Simulation summary

amorphous phase of ZrSiO4, one Kr atom, at one cell's bottleneck, in a ring of 2 Zr, 4 Si and 6 O atoms, centred 1.66 Å from the nearest atom of the undisturbed glass, closest contact Kr to O 2.57 Å, at the transition state by r2SCAN+rVV10 (remark: a learned potential made the glass; bonds of the glass change) → Bader charge of Kr 0.01 e, largest displacement of an atom of the glass 1.17 Å, strain energy of the glass 2.46 eV